At the DFT (PBEsol) level, Cd$_4$Cu$_4$S$_7$Se (P3m1, #156) shows a volume of 21 A^3/atom.

According to MACE-MPA-0 (machine-learned potential), Cd$_4$Zn$_2$SeS$_3$Te$_2$ (C2, #5) ((001) biaxial strain, ε = -4.5%) has a lowest optical phonon frequency at Γ (imaginary shown as negative) of 25.80 cm-1.